When SrScAg<sub>2</sub>Ga<sub>2</sub> in #164 (+0.75% [0001] uniaxial strain) is calculated with hybrid DFT (HSE06), the density of states within about 0.2 eV of the Fermi energy is 0.366 states/eV per atom, the ΔE vs. the undeformed cell is 0.365 meV per atom and the longitudinal stress in uniaxial tension (+) or compression (−) is 0.688 GPa. When PdIn in Pm-3m (+2.4% biaxial strain in the (110) plane) is calculated with PET-OMat-S (machine-learned potential), the atomic volume is 18.5 Å³/atom. When In<sub>2</sub>SSe<sub>2</sub> in #160 (using the Sb<sub>2</sub>SSe<sub>2</sub> cell parameters) is calculated with HSE06+D3(BJ), the calculated direct gap E<sub>g</sub>,dir is 1.314 eV. When K2S3 in Cmc21 is calculated with hybrid DFT (HSE06), the calculated energy band gap is 2.27 eV. We ran hybrid DFT (HSE06) on Zr<sub>2</sub>CuAsP in #156 (under 10 GPa pressure) and found that its density of states within about 0.2 eV of the Fermi energy is 0.372 states/eV per atom. When NbAs in #109 (under +1.5% shear between [100] and [001]) is calculated with DFT (r2SCAN), the mean distance to the closest neighbouring atom is 2.619 Å, the minimum distance from As to its nearest neighbors is 2.613 Å and the longest As bond length in the first coordination shell is 2.637 Å. We ran hybrid DFT (HSE06) on FeRuGa in #8 (remark: not the ground state) and found that its calculated energy band gap is 0.00 eV. We ran HSE06+D3(BJ) on Al<sub>2</sub>NP in #160 and found that its calculated energy band gap is 0.32 eV.